First-principles data

rhombohedral Li$_4$SrP$_2$ in R$\bar{3}$m | DD-RSH-CAM with spin-orbit coupling | calculated band gap 1.91 eV
KCu2P in P4/nmm | HSEsol | calculated band gap 0.91 eV
monoclinic B$_7$O$_9$F$_3$ in C2 | PBE | calculated band gap 6.48 eV
Ag2ScVS4 in Pmma, no. 51 | r²SCAN | calculated band gap 0.22 eV
monoclinic Cr$_2$VMoO$_8$ in C2 | r²SCAN+U | calculated band gap 0.62 eV
monoclinic AuAsO$_3$ in C2/m | HSE06 | calculated band gap 0.37 eV
KGeP in P63mc | HSE06 | calculated band gap 1.37 eV
rhombohedral CsCu$_3$Se$_2$ in R$\bar{3}$m | DD-r²SCANH with spin-orbit coupling | calculated band gap 2.50 eV
hexagonal GdNiSb in P6$_3$/mmc | PBE | calculated band gap 0.00 eV
Sr2NiSbO6 in I4/m | r²SCAN+U | calculated band gap 0.33 eV
rhombohedral Cs$_3$Hg$_2$MnCl$_9$ in R$\bar{3}$m | r²SCAN+U+rVV10 | calculated band gap 1.47 eV
triclinic Li$_4$Fe$_5$(PO$_4$)$_6$ in P$\bar{1}$ | r²SCAN+U | calculated band gap 1.40 eV